Computed values

[DFT (r2SCAN)] Rb2PbCdF6 [Fm-3m]: calculated least direct gap = 4.83 eV, calculated band gap with spin-orbit coupling = 3.83 eV